1. a free-standing (010) film of 6 cation layers cut from polar orthorhombic (Pca21) ZrO2, polar axis c, at +3% biaxial strain, bare: r²SCAN+rVV10 (remark: this method missed its lab check; it may have no barrier to the lower form; only metastable) interlayer relaxation between cation layers 1 and 2 relative to the bulk (numbered from the surface, averaged over both faces) -5.4 %, interlayer relaxation between cation layers 2 and 3 relative to the bulk (numbered from the surface, averaged over both faces) 0.7 %, interlayer relaxation between cation layers 3 and 4 relative to the bulk (numbered from the surface, averaged over both faces) -2.2 %
2. a free-standing (100) film of 6 cation layers cut from antipolar orthorhombic (Pbca) Hf0.5Zr0.5O2, indexed on a 10.0 × 5.2 × 5.1 Å cell, Hf and Zr in alternate planes, at +1.5% biaxial strain, bare: r²SCAN+rVV10 (remark: this method missed its lab check) interlayer relaxation between cation layers 1 and 2 relative to the bulk (numbered from the surface, averaged over both faces) -2.4 %, interlayer relaxation between cation layers 2 and 3 relative to the bulk (numbered from the surface, averaged over both faces) 0.2 %, interlayer relaxation between cation layers 3 and 4 relative to the bulk (numbered from the surface, averaged over both faces) -0.2 %
3. freestanding (001)-oriented monoclinic HfO2 (P21/c) thin film with a thickness of 8 cation layers, zero adsorbate coverage: r²SCAN+rVV10 (remark: this method missed its lab check) interlayer relaxation between cation layers 1 and 2 relative to the bulk (numbered from the surface, averaged over both faces) 1.4 %, interlayer relaxation between cation layers 2 and 3 relative to the bulk (numbered from the surface, averaged over both faces) 1.0 %, interlayer relaxation between cation layers 3 and 4 relative to the bulk (numbered from the surface, averaged over both faces) 0.6 %, interlayer relaxation between cation layers 4 and 5 relative to the bulk (numbered from the surface, averaged over both faces) 0.4 %